Simulation summary

With hybrid DFT (HSE06), we obtain for C14H15BrO3 [No. 4] a calculated band gap of 4.17 eV.
Calculations on Li4V3(CO3)6 [No. 2] with r²SCAN+U yield a calculated band gap of 0.00 eV.